Relaxed structures from a DFT study of P on Si's site next to a vacancy of Zr in ZrSiO4 (I41/amd)

They can include metastable forms, forms that only their symmetry keeps from distorting, and reference structures, such as a clean host or a free molecule. Many lattices were held, and may come from another functional. Learned potentials proposed many of the starting structures, and made any amorphous part.

A supercell with the defect (120 O, 1 P, 29 Si and 29 Zr atoms, net moment 1 μB), relaxed in HSE06:
179
Lattice="-9.9342 3.3114 -8.982 3.3114 9.9342 8.982 9.9342 -3.3114 -8.982" pbc="T T T"
O 0.012 0.436 -16.829
Si 0.019 1.652 -15.741
O -1.191 1.64 -14.652
O 1.238 1.66 -14.658
Zr -3.268 1.65 -14.221
O 3.305 -0.401 -13.788
O 0.03 3.732 -13.168
Zr 0.01 1.666 -12.721
O -4.477 1.65 -12.311
O -2.061 1.652 -12.298
O 2.115 1.73 -12.325
O 2.053 4.902 -11.515
Zr 6.652 -1.664 -11.247
Si -3.279 1.651 -11.216
Si 3.321 1.687 -11.228
Zr -0.035 4.954 -11.195
O 0.029 0.423 -10.799
O -6.472 2.9 -10.764
O -0.009 2.854 -10.813
O 3.314 0.44 -10.184
O -3.305 2.869 -10.141
O 3.349 2.877 -10.128
O 3.411 7.034 -10.056
Si 0.009 1.646 -9.716
Si 6.613 1.661 -9.738
Zr -3.322 4.959 -9.73
Zr 3.295 4.956 -9.659
O 5.42 -1.678 -9.326
O 7.849 -1.658 -9.328
O -1.236 4.943 -9.295
O 1.2 4.948 -9.251
O -5.405 5.016 -9.294
O 5.406 4.955 -9.31
O 5.402 1.647 -8.655
O -1.222 1.661 -8.662
O 1.248 1.684 -8.674
O 1.223 8.238 -8.64
Si 6.641 -1.667 -8.243
Zr -3.286 1.657 -8.215
Zr 3.303 1.673 -8.233
Si -0.029 4.933 -8.197
Si -6.625 4.979 -8.226
Zr 3.311 8.273 -8.233
O 3.333 -0.436 -7.833
O -3.336 3.765 -7.807
O 3.318 3.752 -7.788
O -3.312 6.2 -7.812
O 3.303 6.185 -7.772
O 6.639 -0.446 -7.17
O 6.59 3.742 -7.152
O 6.585 6.189 -7.161
O -0.032 3.726 -7.114
O -6.612 3.771 -7.137
O -6.635 6.196 -7.127
O -0.039 6.175 -7.143
Zr -0.002 1.571 -6.672
Zr 6.623 1.653 -6.741
Si -3.327 4.983 -6.735
Si 3.295 4.966 -6.709
Zr -0.001 8.264 -6.735
O -4.551 8.365 -6.36
O 4.54 1.641 -6.319
O 8.721 1.639 -6.328
O -4.543 1.663 -6.293
O -2.115 1.678 -6.325
O 2.117 1.654 -6.339
O -2.11 8.281 -6.327
O 2.095 8.288 -6.316
O 4.531 8.294 -6.327
O -4.553 5.009 -5.663
O 8.618 4.961 -5.7
O -2.124 4.989 -5.643
O 2.079 4.968 -5.64
O 4.509 4.961 -5.636
Si 9.946 1.648 -5.255
Si -3.345 8.308 -5.262
Si 3.317 1.647 -5.249
Si -3.315 1.667 -5.232
Zr -6.623 4.971 -5.233
Zr -0.018 4.964 -5.232
Zr 6.596 4.967 -5.233
Si 3.316 8.285 -5.247
O 0.008 0.531 -4.893
O -6.635 7.518 -4.882
O 6.633 0.43 -4.825
O 6.617 2.864 -4.82
O 0.014 2.955 -4.762
O 0 7.075 -4.814
O 6.599 7.086 -4.824
O 0.01 9.499 -4.814
O 3.315 0.417 -4.186
O -3.316 2.894 -4.162
O 3.308 2.857 -4.169
O -3.356 7.104 -4.168
O 3.315 7.072 -4.164
O -3.346 9.544 -4.202
O 3.327 9.499 -4.162
O 9.9 2.834 -4.148
Si 0.014 1.663 -3.771
Zr 9.93 4.94 -3.84
Si 6.616 1.647 -3.746
Zr -3.306 4.991 -3.744
Zr 3.297 4.958 -3.75
Si -0.004 8.284 -3.73
Si 6.619 8.295 -3.743
Si -6.718 8.492 -3.606
O -5.418 5.037 -3.351
O -1.231 5.011 -3.311
O 1.217 4.998 -3.306
O 5.403 4.965 -3.317
O 7.843 4.974 -3.347
O 1.219 1.639 -2.655
O 7.826 1.631 -2.66
O -1.207 1.674 -2.675
O 5.399 1.653 -2.667
O -1.23 8.286 -2.66
O 7.839 8.283 -2.667
O 1.212 8.284 -2.64
O 5.409 8.288 -2.65
O -5.434 8.384 -2.627
Si 6.636 4.964 -2.26
Zr 3.305 8.278 -2.271
Zr 3.308 1.643 -2.25
Si -0.007 4.979 -2.242
Zr -3.332 8.298 -2.237
O 3.306 3.739 -1.871
O 10.053 6.144 -1.876
O 9.933 3.718 -1.822
O -3.325 3.76 -1.838
O -3.328 6.197 -1.831
O 3.316 6.185 -1.843
O -3.19 10.359 -1.781
O 6.653 3.748 -1.18
O -0.02 3.75 -1.177
O 0 6.191 -1.155
O 6.63 6.187 -1.184
O 0.021 10.366 -1.16
Zr -0.002 1.645 -0.787
Si 3.315 4.948 -0.796
Si 9.966 4.949 -0.77
Zr 6.654 8.281 -0.778
Zr -0.032 8.283 -0.719
Si -3.258 11.599 -0.733
O 2.097 1.65 -0.326
O 2.146 8.25 -0.294
O 4.504 8.228 -0.298
O -2.1 8.259 -0.317
O 2.089 4.907 0.273
O 4.54 4.906 0.27
O -2.102 4.977 0.321
O 8.733 4.991 0.302
O -4.51 11.635 0.309
O -2.074 11.585 0.378
Zr -0.019 4.973 0.738
Zr 6.648 4.957 0.722
P 3.325 8.257 0.745
Si -3.323 8.272 0.758
O 6.679 7.057 1.138
O 0.009 2.873 1.155
O -0.015 7.072 1.162
O -0.014 9.491 1.166
O 3.315 7.002 1.603
O 3.349 9.51 1.567
O 9.956 7.052 1.819
Zr 3.296 4.983 2.104
Si 6.738 8.274 2.19
Zr -3.303 11.59 2.239
Si -0.028 8.281 2.268
O 1.217 5.019 2.625
O 5.425 8.221 3.262
O 7.893 8.279 3.303
O 1.077 8.288 3.417
O 2.931 6.729 4.753
O -0.016 10.395 4.838
Zr 6.675 8.295 5.291
O 2.292 7.674 5.652
O 4.798 8.316 5.903
Si 3.493 8.187 6.758
O 3.189 9.45 7.734
